Simulation summary

monoclinic HfO2, (F_i + C_O) complex, charge 0, spin 1/2, on the O site with 3 Hf at a mean 2.08 Å, about C1 symmetry, nucleus: Hf with 7 O at 2.04 to 2.22 Å, 3.29 Å from the atom with the most spin; HSE06 hybrid DFT (remark: a lower, rearranged state exists; the isotropic part lacks core polarization); Hf-177 isotropic HFCC 31.9 MHz; ¹⁷⁷Hf anisotropic hyperfine parameter b (A∥ = a + 2b) 1.89 MHz